[GGA-PBEsol] Si(001)-(2×1) slab with the remaining surface sites passivated by hydrogen, band of the symmetric Si-H stretch of SiH3 bonded to Si (one mode per cell) at the reacting site after the step Si2H6(g) → Si2H5* + H* (at the two atoms of one dimer (bare Si and bare Si)), cell area 2.4 nm² (remark: not checked against measurements; the product may have lower forms): per-cell infrared absorption intensity for light polarized normal to the surface = 0.8 km/mol
[GGA-PBEsol] α-cristobalite SiO2(101) with 4.9 single silanols per nm², band of the Si-O stretch of O bonded to Hf and Si (mixed with the Hf-O stretch of O bonded to Hf and Si; one mode per cell) at the reacting site before the step O-HfCl3* + N2H4 → O-HfCl2(NHNH2)* + HCl (earlier: HfCl4 binds at O-H and loses Cl as HCl), 1.6 nm² cell (remark: not checked against measurements; rough, from few k-points): IR band intensity per simulation cell (sum over both field directions parallel to the surface) = 250 km/mol